Ba₂HfNbO₆ (Fm3̄m), +3% biaxial strain in the (111) plane, other dimensions held / DFT-r2SCAN / density of states within about 0.2 eV of the Fermi energy 0.269 states/eV per atom / mean biaxial stress (tension positive) 10.90 GPa
B₂Al₃NP₄ (R3m) / DFT-PBEsol / density of states within about 0.2 eV of the Fermi energy 0.086 states/eV per atom
L10 TiIr, +1.8% shear strain between [001] and [100] / N12 / density of states within about 0.2 eV of the Fermi energy 1.024 states/eV per atom / average Fermi velocity 4.133 10⁵ m/s / energy relative to the unstrained structure 1.026 meV/atom / τ_shear 1.266 GPa
Ni₃CuAl₂ (P3m1), +2.4% biaxial strain in the (11-20) plane / DFT-r2SCAN / density of states within about 0.2 eV of the Fermi energy 0.718 states/eV per atom / mean biaxial stress (tension positive) 6.864 GPa